Computed values

Formula; System; Functional; Remark; Result
TiO2(001) (anatase, hydroxylated, terminal OH at 4.7 nm⁻²); "Ti atom (in C2H7O3Ti; bonded to 3 O, and to 2 O of the surface) of the adsorbed product of the step O-Ti(OMe)3* + H2O → O-Ti(OH)(OMe)2* + MeOH (earlier: Ti(OMe)4 monomer binds at O-H and loses OMe as MeOH), coverage = 0.78/nm2"; PBEsol ΔSCF on r²SCAN+rVV10 geometries; "its lab check passed, but had no case like this; the real surface's full reconstruction is left out; the product may have lower forms; less sure for a transition metal in a compound"; Ti 2p3/2 chemical shift referenced to the substrate's own Ti 2p3/2 line -0.35 eV
clean C54-TiSi2(001) slab; "surface Ti atom (bonded to 8 Si, and to Cl and Mo of the adsorbate; level with the adsorbate-free surface's top heavy atom) beside intact adsorbed MoOCl4, coverage = 0.64/nm2"; RPBE ΔSCF on r²SCAN+rVV10 geometries; "its lab check passed, but had no case like this; the thin slab distorts; the surface is metastable, as it has a lower form; partly dissociated, with a bond stretched by over 18%; at best metastable, as a reacted form is lower"; Ti 2p3/2 chemical shift referenced to the substrate's own Ti 2p3/2 line 0.63 eV
clean (100)-oriented TiN surface; "surface Ti atom (bonded to 5 N, and to O of the adsorbate; 0.1 Å below the adsorbate-free surface's top heavy atom; one of 3 alike) beside intact adsorbed Si(OEt)4, coverage = 0.86/nm2"; PBEsol ΔSCF on r²SCAN+rVV10 geometries; its lab check passed, but had no case like this; Ti 2p3/2 chemical shift referenced to the substrate's own Ti 2p3/2 line 0.11 eV
bare Mo(110) slab; Ti atom (bonded to 4 Br, and to 4 Mo of the surface) of intact adsorbed TiBr4, coverage = 0.89/nm2; r²SCAN ΔSCF on r²SCAN+rVV10 geometries; "not checked against measurements; partly dissociated, with a bond stretched by over 18%; at best metastable, as a reacted form is lower; less sure for a transition metal in a compound"; "Ti 2p3/2 BE shift from Ti with 4 bonded Br neighbors in TiBr4 vapor (WF of the adsorbate-free surface added) -5.61 eV; Ti 2p3/2 binding-energy shift excluding final-state relaxation, with the pre-adsorption surface work function added (reference: Ti bonded to 4 Br in gas-phase TiBr4) -2.32 eV; final-state (FS) term of the Ti 2p3/2 CLS (ref. Ti bound to 4 Br in TiBr4 gas, adsorbate-free surface WF added) -3.29 eV"
bare Ag(111) slab; "Ti atom (in Cl3Ti; bonded to 3 Cl, and to 3 Ag of the surface) of the adsorbed product of the step TiCl4 → TiCl3* + Cl*, coverage = 0.87/nm2"; r²SCAN ΔSCF on r²SCAN+rVV10 geometries; "not checked against measurements; the product may have lower forms; less sure for a transition metal in a compound"; "Ti 2p3/2 BE shift from Ti with 4 bonded Cl neighbors in TiCl4 vapor (WF of the adsorbate-free surface added) -5.21 eV; Ti 2p3/2 binding-energy shift excluding final-state relaxation, with the pre-adsorption surface work function added (reference: Ti bonded to 4 Cl in gas-phase TiCl4) -1.33 eV; final-state (FS) term of the Ti 2p3/2 CLS (ref. Ti bound to 4 Cl in TiCl4 gas, adsorbate-free surface WF added) -3.88 eV"
hydroxyl-covered monoclinic HfO2(-111) with OH densities of 2.3 nm⁻² (terminal) and 2.3 nm⁻² (bridging); Ti atom (bonded to 4 O, and to 2 O of the surface) of intact adsorbed Ti(OiPr)4, coverage = 0.57/nm2; HSE06 ΔSCF on r²SCAN+rVV10 geometries; "not checked against measurements; less sure for a transition metal in a compound"; core-level Ti 2p3/2 binding-energy shift (relative to Ti bonded to 4 O in gaseous Ti(OiPr)4) 0.33 eV
amorphous InGaZnO4 with 6.9 OH per nm²; "Ti atom (in C4H13N2OTi; bonded to O and 2 N, and to 2 O of the surface) of the adsorbed product of the step O-Ti(NMe2)3* + H2O → O-Ti(NMe2)2(OH)* + HNMe2 (earlier: Ti(NMe2)4 binds at O-H and loses NMe2 as HNMe2), coverage 0.86 per nm²"; r²SCAN ΔSCF on r²SCAN+rVV10 geometries; "not checked against measurements; one small patch, and a learned potential made the glass; the surface is metastable, as it has a lower form; the product may have lower forms; less sure for a transition metal in a compound"; "core-level Ti 2p3/2 binding-energy shift (relative to Ti bonded to 4 N in gaseous Ti(NMe2)4) 0.91 eV; initial-state part of the Ti 2p3/2 shift (relative to Ti bonded to 4 N in gaseous Ti(NMe2)4) 1.56 eV; final-state (screening) part of the Ti 2p3/2 shift (relative to Ti bonded to 4 N in gaseous Ti(NMe2)4) -0.65 eV"
hydroxylated monoclinic ZrO2 (-111) facet with 4.5 μ-OH groups per nm²; "Ti atom (in C6H18N3Ti; bonded to 3 N, and to 2 O of the surface) of the adsorbed product of the step O-H* + Ti(NMe2)4 → O-Ti(NMe2)3* + HNMe2, coverage = 0.75/nm2"; HSE06 ΔSCF on r²SCAN+rVV10 geometries; "not checked against measurements; the product may have lower forms; less sure for a transition metal in a compound"; core-level Ti 2p3/2 binding-energy shift (relative to Ti bonded to 4 N in gaseous Ti(NMe2)4) 0.24 eV
bare Cu(100) slab; "Ti atom (in C6H18N3Ti; bonded to 3 N, and to 3 Cu of the surface) of the adsorbed product of the step Ti(NMe2)4 → Ti(NMe2)3* + NMe2*, coverage = 0.99/nm2"; r²SCAN ΔSCF on r²SCAN+rVV10 geometries; "not checked against measurements; the product may have lower forms; less sure for a transition metal in a compound"; "core-level Ti 2p3/2 binding-energy shift (relative to Ti bonded to 4 N in gaseous Ti(NMe2)4, after adding the adsorbate-free surface's work function) -0.84 eV; initial-state part of the Ti 2p3/2 shift (relative to Ti bonded to 4 N in gaseous Ti(NMe2)4, after adding the adsorbate-free surface's work function) 2.01 eV; final-state (screening) part of the Ti 2p3/2 shift (relative to Ti bonded to 4 N in gaseous Ti(NMe2)4, after adding the adsorbate-free surface's work function) -2.85 eV"